La-substituted ZrO2 in the tetragonal P42/nmc structure (6.25% of cation sites, filled layer by layer in adjacent planes normal to the polar phase's c axis) with charge-balancing vacancies on 1.56% of the O sublattice, relaxed lattice, Zr30La2O63 simulation cell
functional: HSE06
remark: not checked against measurements
theoretical band gap (counting any defect levels): 5.59 eV

Be-doped rocksalt Al0.67Sc0.33N with 6.25% cation substitution and charge-compensating vacancies on 2.08% of the nitrogen sites, fully relaxed Al29Sc16Be3N47 supercell, one special quasi-random structure
functional: LDA
remark: the same calculation in HSE06 missed its lab check
theoretical band gap (counting any defect levels): 1.25 eV

zinc- and germanium-codoped wurtzite AlN, with 8.33% and 8.33% of cation sites occupied, respectively, fully relaxed Al40Zn4Ge4N48 supercell, one special quasi-random structure
functional: r2SCAN
remark: the same calculation in HSE06 missed its lab check
theoretical band gap (counting any defect levels): 3.26 eV

polar orthorhombic (Pca21) Hf0.5Zr0.5O2, (111) film at +2% biaxial strain, one quasi-random Hf16Zr16O64 cell, uniform polarization reversal with oxygen crossing the cation planes, through Pbcm
functional: HSE06 on r2SCAN+rVV10 geometries
theoretical band gap (at the transition state): 5.58 eV

the 180° domain wall on (31-40) in wurtzite CuBr, an IDB* with a kink every 3½ cells, whose step moves those kinks, at +3% biaxial strain across the polar axis
functional: r2SCAN+rVV10
remark: not checked against measurements; small changes of the gap are unreliable
theoretical band gap (of a single domain, on the supercell's k-mesh): 0.87 eV
theoretical band gap (with the walls, on the supercell's k-mesh): 0.88 eV
ΔE_VBM relative to a single domain: -0.04 eV
conduction band edge relative to a single domain's: -0.03 eV

wurtzite Al0.67Sc0.33N with Y on 8.33% of the cation sites, (0001) film at 0% biaxial strain, one quasi-random Al28Sc16Y4N48 cell
functional: HSE06 on r2SCAN+rVV10 geometries
remark: this method missed its lab check
theoretical band gap (counting any defect levels): 4.33 eV

polar orthorhombic (Pca21) ZrO2 with Y on 6.25% of the cation sites and Nb on 6.25% of the cation sites, stress-free, one quasi-random Zr28Y2Nb2O64 cell, uniform polarization reversal through the tetragonal structure
functional: HSE06 on r2SCAN+rVV10 geometries
theoretical band gap (at the transition state): 4.85 eV

In-doped layered hexagonal AlN (33.3% of cation sites, layers held flat), fully relaxed Al32In16N48 supercell, one special quasi-random structure
functional: HSE06 on r2SCAN+rVV10 geometries
remark: this method missed its lab check
theoretical band gap (counting any defect levels): 2.69 eV

a (001) superlattice of perovskite SrTiO3 and CaZrO3, 1 and 1 cation planes in turn, stress-free, space group Pc
functional: HSE06 on r2SCAN+rVV10 geometries
remark: not checked against measurements
theoretical band gap: 4.42 eV

rock salt Ga0.75Sc0.25N with Y on 2.08% of the cation sites, stress-free, one quasi-random Ga35Sc12YN48 cell
functional: LDA
remark: the same calculation in HSE06 missed its lab check
theoretical band gap (counting any defect levels): 1.43 eV

O-deficient orthorhombic Pca2_1 ZrO2 with uncompensated vacancies on 6.25% of the O sites, relaxed lattice, Zr32O60 simulation cell
functional: HSE06
remark: not checked against measurements
theoretical band gap (counting any defect levels): 1.98 eV

Hf0.5Zr0.5O2:Gd,Ge (P21/c monoclinic), Gd on 12.5% and Ge on 6.25% of cation sites, compensating vacancies on 3.12% of O sites, fully relaxed Hf13Zr13Gd4Ge2O62 supercell, one special quasi-random structure
functional: HSE06
remark: not checked against measurements; 4f levels left out
theoretical band gap (counting any defect levels): 5.25 eV

O-deficient, Mn-doped monoclinic HfO2 (P21/c), 9.38% of cation sites holding Mn and 4.69% of O sites empty for charge neutrality, fully relaxed Hf29Mn3O61 supercell, one special quasi-random structure
functional: HSE06 on r2SCAN+rVV10 geometries
remark: not checked against measurements
theoretical band gap (counting any defect levels): 3.30 eV

1L-WSe2 on polar 1L-Ga2Se3 (α-In2Se3 type), cells: 2×2 on √3×√3, twist: 30°, polar layer: strained to match, dipole away from WSe2, sixfold side at the interface
functional: r2SCAN+rVV10
remark: not checked against measurements
theoretical band gap: 0.44 eV

an antiparallel bilayer of HfS2 in AbC AcB stacking, under a vertical pressure of 2 GPa, sites lettered from the bottom, anions in capitals
functional: HSE06 on r2SCAN+rVV10 geometries
remark: not checked against measurements
theoretical band gap: 2.03 eV

antipolar Pbca phase of ZrO2 with Sr substituted on 9.38% of the cation sites and 4.69% of the O sites vacant for charge compensation, fully relaxed Zr29Sr3O61 supercell, one special quasi-random structure
functional: HSE06 on r2SCAN+rVV10 geometries
remark: not checked against measurements
theoretical band gap (counting any defect levels): 5.28 eV

monoclinic P21/c ZrO2 doped with 6.25% Ce on the cation sites, +2% biaxial strain relative to the polar phase's (111) plane, lowest-energy orientation for this phase, one Zr30Ce2O64 SQS cell
functional: LDA
remark: not checked against measurements
theoretical band gap (counting any defect levels): 2.34 eV

rutile TiO2 with 1 Ge for Ti in 8 formula units, (101) film clamped to the lattice of RuO2, space group P-1
functional: HSE06 on r2SCAN+rVV10 geometries
remark: not checked against measurements
theoretical band gap: 3.50 eV

rock salt Al0.75Sc0.25N with Zn on 8.33% of the cation sites and O on 8.33% of the anion sites, stress-free, one quasi-random Al32Sc12Zn4N44O4 cell
functional: HSE06 on r2SCAN+rVV10 geometries
remark: this method missed its lab check
theoretical band gap (counting any defect levels): 3.19 eV

wurtzite Al0.75Sc0.25N doped with 4.17% In on the cation sites, fully relaxed Al34Sc12In2N48 supercell, one special quasi-random structure
functional: HSE06 on r2SCAN+rVV10 geometries
remark: this method missed its lab check
theoretical band gap (counting any defect levels): 4.75 eV

layered hexagonal (held flat) GaN with Sc on 50% of the cation sites, clamped to the wurtzite phase's (0001) plane at -2% biaxial strain, one quasi-random Ga24Sc24N48 cell
functional: PBEsol
remark: the same calculation in HSE06 missed its lab check
theoretical band gap (counting any defect levels): 1.50 eV

Lu/Nb co-doped tetragonal ZrO2 (P42/nmc) with 12.5% Lu and 12.5% Nb on the cation sites, fully relaxed Zr24Lu4Nb4O64 supercell, one special quasi-random structure
functional: PBEsol
remark: not checked against measurements
theoretical band gap (counting any defect levels): 3.15 eV

polar o-Hf0.5Zr0.5O2 with 6.25% of the cations replaced by Ge, (001) epitaxial film, biaxial strain of -1%, alloy modelled by one Hf15Zr15Ge2O64 SQS, spatially uniform switching via a tetragonal structure
functional: HSE06 on r2SCAN+rVV10 geometries
theoretical band gap (at the transition state): 5.72 eV

Gd-doped layered hexagonal Ga0.75Sc0.25N (12.5% of cation sites, layers held flat), fully relaxed Ga30Sc12Gd6N48 supercell, one special quasi-random structure
functional: LDA
remark: the same calculation in HSE06 missed its lab check; 4f levels left out
theoretical band gap (counting any defect levels): 1.51 eV